Simulation summary

* gas-phase reaction of Rh(hfac)(CO)2 with CH3CH2I to give Rh(C2H5)(hfac)I(CO)2, hfac: hexafluoroacetylacetonate: ωB97X-D3(BJ) interatomic distance of the former C–I bond in the product 3.33 Å, residual C···I Mayer bond order in the product after cleavage of that bond 0.00, r(Rh–C) for the bond formed in the product 2.09 Å, BO_Mayer(Rh–C) of the new bond in the product 0.96, r(Rh–I) for the bond formed in the product 2.60 Å, BO_Mayer(Rh–I) of the new bond in the product 0.96
* the transition state of the gas-phase oxidative addition IrCl3 + CH3CH2I → Ir(C2H5)Cl3I, triplet path: ωB97X-D3(BJ) C···I separation in the bond undergoing cleavage 2.57 Å, Mayer bond order of the breaking C–I bond 0.46, Ir-C distance (forming bond) 2.11 Å, MBO(Ir···C) for the bond being formed 0.63, Ir-I distance (forming bond) 2.65 Å, MBO(Ir···I) for the bond being formed 0.65